RS-DDH predicts that rhombohedral ordered K2S0.5Se0.5 (space group R-3m) has a calculated smallest direct gap of 4.147 eV. HSE predicts that tetragonal Li2KRbSe2 (space group P4mm) (under biaxial strain of -1.5% in the (110) plane) has a calculated smallest direct gap of 3.499 eV. Experimentally, SnS2 (CdI2 type (C6), P-3m1) has a smallest direct gap of 2.88 eV (direct transition, optical absorption). TASK predicts that tetragonal SnS2 (space group P4_2/nmc) has a calculated smallest direct gap of 2.141 eV. DD-RSH-CAM gives orthorhombic ZnPbS2 (space group Pmn2_1) a calculated smallest direct gap of 3.305 eV.